{"compound": "polar o-HfO2 co-doped with cation-site V (6.25%) and anion-site N (3.12%)", "system": "fully relaxed Hf30V2O62N2 supercell, one special quasi-random structure", "method": "DFT (LDA)", "remark": "not checked against measurements", "VRH bulk modulus [GPa]": 210, "G_VRH [GPa]": 112}